DFT results

At the AM05 level, RuCoSi4 (space group R-3m) (5 GPa) shows a mean density of states in a window of roughly ±0.4 eV centred on E_F of 0.387 states/eV per atom.
According to HSE06, Cs3Rb3Bi2 (space group P3m1) has a calculated minimum vertical band gap of 0.456 eV.
According to WC, YPd2In3 (space group P6/mmm) has a mean density of states in a window of roughly ±0.2 eV centred on E_F of 0.426 states/eV per atom.
At the PET-OMat-S (machine-learned potential) level, Mo3Rh4Ni (space group Cmm2) shows a bulk modulus K of 233 GPa.